Calculated properties

| formula | case | method | remark | result |
|---|---|---|---|---|
| the gas-phase reaction Hf(CH3O)(MeCp)2(CH3) + Si(O)(OSiH3)2 → Hf(OSi(OCH3)(OSiH3)2)(MeCp)2(CH3) | second reactant: a molecular model of a silanone, which is an Si=O; surface modeled: silica | ωB97M-V//ωB97X-D3(BJ) | not checked against measurements | reaction enthalpy ΔHr (298 K) -349.8 kJ mol⁻¹; molar Gibbs energy change on reaction at 100 °C and a pressure of 1 bar -272.6 kJ mol⁻¹; molar Gibbs energy change on reaction at 200 °C and a pressure of 1 bar -251.2 kJ mol⁻¹; molar Gibbs energy change on reaction at 300 °C and a pressure of 1 bar -229.8 kJ mol⁻¹; molar Gibbs energy change on reaction at 400 °C and a pressure of 1 bar -208.6 kJ mol⁻¹ |
| insertion reaction WCl5 + GeH2 → W(GeH2Cl)Cl4 in the gas phase | - | r²SCAN-D4//ωB97X-D3(BJ) | the same calculation in ωB97M-V missed its lab check on transition metals' reaction enthalpies; strong spin-orbit coupling is left out; the bond is only partly broken in the product | reaction enthalpy ΔHr (298 K) -188.9 kJ mol⁻¹ |
| homogeneous gas-phase addition reaction W((CH3)3CN)2(N(CH3)2)2 + NH3 → W((CH3)3CNH)((CH3)3CN)(N(CH3)2)2(NH2) | - | PW6B95-D3(BJ)//ωB97X-D3(BJ) | not checked against measurements | reaction enthalpy ΔHr (298 K) 0.4 kJ mol⁻¹ |
| the gas-phase oxidative addition IrCp + CH3CH2I → Ir(C2H5)CpI | - | PBE0-D3(BJ)//ωB97X-D3(BJ) | the same calculation in ωB97M-V missed its lab check on transition metals' reaction enthalpies; strong spin-orbit coupling is left out | reaction enthalpy ΔHr (298 K) -389.2 kJ mol⁻¹ |
| gas-phase ligand substitution of Ga(C2H5)3 with SiH3N(CH3)2, giving Ga(N(CH3)2)(C2H5)2 and releasing SiH3CH2CH3 | - | PBE0-D3(BJ)//ωB97X-D3(BJ) | not checked against measurements | reaction enthalpy ΔHr (298 K) -19.8 kJ mol⁻¹ |
| gas-phase conversion of GeCl2F2 to GeClF3 via protonolysis by HF with release of HCl | - | ωB97M-V//ωB97X-D3(BJ) | - | reaction enthalpy ΔHr (298 K) 4.7 kJ mol⁻¹; molar Gibbs energy change on reaction at 100 °C and a pressure of 1 bar 5.2 kJ mol⁻¹; molar Gibbs energy change on reaction at 200 °C and a pressure of 1 bar 5.4 kJ mol⁻¹; molar Gibbs energy change on reaction at 300 °C and a pressure of 1 bar 5.5 kJ mol⁻¹; molar Gibbs energy change on reaction at 400 °C and a pressure of 1 bar 5.7 kJ mol⁻¹ |
| the gas-phase protolysis Al(C2H5)3 + PH3 → Al(C2H5)2(PH2) + C2H6 | - | PBE0-D3(BJ)//ωB97X-D3(BJ) | - | reaction enthalpy ΔHr (298 K) -67.7 kJ mol⁻¹ |
| insertion reaction CoCl2 + SiCl2 → Co(SiCl3)Cl in the gas phase | - | CCSD(T)//ωB97X-D3(BJ) | the same calculation in ωB97M-V missed its lab check on transition metals' reaction enthalpies; a ground state's spin is unsure | reaction enthalpy ΔHr (298 K) -94.8 kJ mol⁻¹ |
| the gas-phase ligand exchange Ir(hfac)(CO)2 + Si2H6 → IrH(CO)2 + CF3C(O)CHC(CF3)OSiH2SiH3 | hfac: hexafluoroacetylacetonate | PBE0-D3(BJ)//ωB97X-D3(BJ) | not checked against measurements | reaction enthalpy ΔHr (298 K) 149.5 kJ mol⁻¹ |
| gas-phase conversion of Si(CH3)4 to SiI(CH3)3 via protonolysis by HI with release of CH4 | - | PBE0-D3(BJ)//ωB97X-D3(BJ) | - | reaction enthalpy ΔHr (298 K) -101.4 kJ mol⁻¹ |
| homogeneous gas reaction in which RhCl3 oxidatively adds Cl2 to afford RhCl5 | - | PW6B95-D3(BJ)//ωB97X-D3(BJ) | the same calculation in ωB97M-V missed its lab check on transition metals' reaction enthalpies; a ground state's spin is unsure; the path may end in a higher isomer of the product | reaction enthalpy ΔHr (298 K) -37.7 kJ mol⁻¹ |
| the gas-phase silylation SiH2I2 + Si2Cl6 → SiH2ISiCl3 + SiCl3I | - | PBE0-D3(BJ)//ωB97X-D3(BJ) | not checked against measurements | reaction enthalpy ΔHr (298 K) 3.2 kJ mol⁻¹ |
| the gas-phase protolysis RhCl3 + (CH3)3CNH2 → Rh((CH3)3CNH)Cl2 + HCl | - | r²SCAN-D4//ωB97X-D3(BJ) | the same calculation in ωB97M-V missed its lab check on transition metals' reaction enthalpies; a ground state's spin is unsure | reaction enthalpy ΔHr (298 K) -38.8 kJ mol⁻¹ |
| gas-phase conversion of Ga(CH3)2I to Ga(CH3)I2 via protonolysis by HI with release of CH4 | - | PW6B95-D3(BJ)//ωB97X-D3(BJ) | - | reaction enthalpy ΔHr (298 K) -142.6 kJ mol⁻¹ |
| the gas-phase abstraction Zn(CH3)2 + Cl → Zn(CH2)(CH3) + HCl | - | ωB97M-V//ωB97X-D3(BJ) | - | reaction enthalpy ΔHr (298 K) -11.9 kJ mol⁻¹; molar Gibbs energy change on reaction at 100 °C and a pressure of 1 bar -22.9 kJ mol⁻¹; molar Gibbs energy change on reaction at 200 °C and a pressure of 1 bar -26.1 kJ mol⁻¹; molar Gibbs energy change on reaction at 300 °C and a pressure of 1 bar -29.3 kJ mol⁻¹; molar Gibbs energy change on reaction at 400 °C and a pressure of 1 bar -32.5 kJ mol⁻¹ |
| the gas-phase oxidative addition Ir(acac)(CO) + GeH4 → IrH(GeH3)(acac)(CO) | acac: acetylacetonate | PBE0-D3(BJ)//ωB97X-D3(BJ) | the same calculation in ωB97M-V missed its lab check on transition metals' reaction enthalpies | reaction enthalpy ΔHr (298 K) -241.5 kJ mol⁻¹ |
| gas-phase abstraction Cu(hfac)(vtms) + CH3 → Cu(Si(CH2)(CH3)2(CHCH2))(hfac) + CH4 | hfac: hexafluoroacetylacetonate, vtms: vinyltrimethylsilane, SiC5H12 | ωB97M-V//ωB97X-D3(BJ) | this method missed its lab check on transition metals' reaction enthalpies | reaction enthalpy ΔHr (298 K) -14.7 kJ mol⁻¹; molar Gibbs energy change on reaction at 100 °C and a pressure of 1 bar -13.7 kJ mol⁻¹; molar Gibbs energy change on reaction at 200 °C and a pressure of 1 bar -13.3 kJ mol⁻¹; molar Gibbs energy change on reaction at 300 °C and a pressure of 1 bar -12.7 kJ mol⁻¹; molar Gibbs energy change on reaction at 400 °C and a pressure of 1 bar -12.0 kJ mol⁻¹ |
| gas-phase conversion of TaBr3I2 to TaBr2I3 via protonolysis by HI with release of HBr | - | CCSD(T)//ωB97X-D3(BJ) | the same calculation in ωB97M-V missed its lab check on transition metals' reaction enthalpies | reaction enthalpy ΔHr (298 K) 6.9 kJ mol⁻¹ |
| gas-phase conversion of SiCl(CH3)3 to SiBrCl(CH3)2 via protonolysis by HBr with release of CH4 | - | CCSD(T)//ωB97X-D3(BJ) | - | reaction enthalpy ΔHr (298 K) -94.2 kJ mol⁻¹ |
| the gas-phase oxidative addition WCp2 + HBr → WHCp2Br | - | ωB97M-V//ωB97X-D3(BJ) | this method missed its lab check on transition metals' reaction enthalpies; strong spin-orbit coupling is left out | reaction enthalpy ΔHr (298 K) -232.1 kJ mol⁻¹; molar Gibbs energy change on reaction at 100 °C and a pressure of 1 bar -171.5 kJ mol⁻¹; molar Gibbs energy change on reaction at 200 °C and a pressure of 1 bar -155.3 kJ mol⁻¹; molar Gibbs energy change on reaction at 300 °C and a pressure of 1 bar -139.2 kJ mol⁻¹; molar Gibbs energy change on reaction at 400 °C and a pressure of 1 bar -123.1 kJ mol⁻¹ |
| homogeneous gas reaction MoOCl3 + SiH2Cl2 → Mo(SiH2ClO)Cl4 (addition route) | - | CCSD(T)//ωB97X-D3(BJ) | not checked against measurements | reaction enthalpy ΔHr (298 K) -8.8 kJ mol⁻¹ |
| gas-phase ligand exchange MoO2I2 + Al(N(CH3)2)3 → MoO2(N(CH3)2)I + Al(N(CH3)2)2I | - | PBE0-D3(BJ)//ωB97X-D3(BJ) | not checked against measurements | reaction enthalpy ΔHr (298 K) -64.3 kJ mol⁻¹ |
| insertion reaction CuCl + SiHCl → Cu(SiHCl2) in the gas phase | - | CCSD(T)//ωB97X-D3(BJ) | the same calculation in ωB97M-V missed its lab check on transition metals' reaction enthalpies | reaction enthalpy ΔHr (298 K) -217.4 kJ mol⁻¹ |
| gas-phase reaction VOCl3 + (CH3)2NNH2 → VO(CH3N(CH3)NH)Cl2 + HCl | - | r²SCAN-D4//ωB97X-D3(BJ) | the same calculation in ωB97M-V missed its lab check on transition metals' reaction enthalpies | reaction enthalpy ΔHr (298 K) -30.3 kJ mol⁻¹ |
| gas-phase conversion of Ti(NH2)3Cl to Ti(NH2)4 via protonolysis by NH3 with release of HCl | - | PW6B95-D3(BJ)//ωB97X-D3(BJ) | the same calculation in ωB97M-V missed its lab check on transition metals' reaction enthalpies | reaction enthalpy ΔHr (298 K) 104.6 kJ mol⁻¹ |
| the gas-phase ligand exchange IrCl(CO)3 + Al(N(CH3)2)3 → Ir(N(CH3)2)(CO)3 + Al(N(CH3)2)2Cl | - | PBE0-D3(BJ)//ωB97X-D3(BJ) | not checked against measurements | reaction enthalpy ΔHr (298 K) 5.0 kJ mol⁻¹ |
| gas-phase conversion of Si(CH3)2(OH)2 to Si(CH3)(OH)3 via protonolysis by H2O with release of CH4 | - | PW6B95-D3(BJ)//ωB97X-D3(BJ) | - | reaction enthalpy ΔHr (298 K) -117.1 kJ mol⁻¹ |
| the gas-phase protolysis Si(CH3)3(N(CH3)2) + PH3 → CH3N(CH3)Si(CH3)2PH2 + CH4 | - | ωB97M-V//ωB97X-D3(BJ) | - | reaction enthalpy ΔHr (298 K) -21.8 kJ mol⁻¹; molar Gibbs energy change on reaction at 100 °C and a pressure of 1 bar -16.5 kJ mol⁻¹; molar Gibbs energy change on reaction at 200 °C and a pressure of 1 bar -15.1 kJ mol⁻¹; molar Gibbs energy change on reaction at 300 °C and a pressure of 1 bar -13.7 kJ mol⁻¹; molar Gibbs energy change on reaction at 400 °C and a pressure of 1 bar -12.2 kJ mol⁻¹ |
| gas-phase ligand-exchange reaction InCl3 + GeH4 → InHCl2 + GeH3Cl | - | r²SCAN-D4//ωB97X-D3(BJ) | not checked against measurements | reaction enthalpy ΔHr (298 K) 23.2 kJ mol⁻¹ |
| the gas-phase protolysis NbF5 + CH3SH → Nb(CH3S)F4 + HF | - | r²SCAN-D4//ωB97X-D3(BJ) | the same calculation in ωB97M-V missed its lab check on transition metals' reaction enthalpies | reaction enthalpy ΔHr (298 K) 56.4 kJ mol⁻¹ |
| the gas-phase protolysis Al(CH3CH(CH3)O)(CH3)F + HF → Al(CH3CH(CH3)O)F2 + CH4 | - | PBE0-D3(BJ)//ωB97X-D3(BJ) | - | reaction enthalpy ΔHr (298 K) -159.8 kJ mol⁻¹ |
| homogeneous gas reaction MoO2Cl2 + HBr → MoO(OH)BrCl2 (addition route) | - | CCSD(T)//ωB97X-D3(BJ) | not checked against measurements | reaction enthalpy ΔHr (298 K) 16.1 kJ mol⁻¹ |